Simulation summary

We ran r2SCAN+U on trirutile-type V2LiF6 and found that its interband ε2 (3 eV) is 0.00 and its interband ε2 (5 eV) is 0.11.
When TiAgZn4 (P6/mmm) is calculated with r2SCAN, the wavelength (dip in reflectance) is 480 nm and the reflectance (dip in reflectance) is 39 %.
We ran r2SCAN on Sr2Au2Al (C2/c) and found that its volume is 26.4 Å³ per atom.
When CsRbCuAs (cesium rubidium copper arsenide) (Ama2, #40) is calculated with r2SCAN+rVV10 shifted to the HSE06 gap, the theoretical onset above band gap is 0.18 eV, the onset of direct absorption at 10 per μm is 2.26 eV, the direct absorption at 589 nm is 3.2 per μm and the efficiency of an ideal solar cell 0.5 μm thick by direct absorption is 22.8 %.